Simulation summary

Compound  System  Method  Remark  E<sub>t</sub> − E<sub>v</sub> (+2/0), In<sub>0.5</sub>Ga<sub>0.5</sub>As [eV]
complex of one oxygen vacancy and 2 hydrogen atoms near the interface of Al<sub>2</sub>O<sub>3</sub> on the cation-terminated In<sub>0.5</sub>Ga<sub>0.5</sub>As(001) surface  In<sub>0.5</sub>Ga<sub>0.5</sub>As side, 0.1 Å from interface 1, i.e. the upper (001) face of In<sub>0.5</sub>Ga<sub>0.5</sub>As with cation termination meeting Al<sub>2</sub>O<sub>3</sub>  r2SCAN  one site in one model; the same calculation in HSE06 missed its lab check  0.18